- δ-NbNi$_3$ (001) surface, 9.0 Å thick film: r2SCAN density of states within about 0.2 eV of the Fermi level 0.652 states/eV per atom
- Mn3Fe5 (space group R-3m): PBEsol (remark: not the ground state; doubtful) formation energy 0.04 eV/atom
- SrAuAg (space group Pnma), Ca substituting for Sr, 1 in 8: r2SCAN lattice constant a 7.531 Å, lattice constant b 4.715 Å, lattice constant c 8.309 Å, mean distance from the doped site to its 16 nearest neighbours 3.503 Å, change in volume per atom -1.216 %
- ScCuZrSe4 (space group Imma), Ti substituting for Sc, 1 in 4: r2SCAN lattice constant a 7.698 Å, lattice constant b 7.701 Å, lattice constant c 10.87 Å, mean distance from the doped site to its 6 nearest neighbours 2.627 Å, change in volume per atom -1.201 %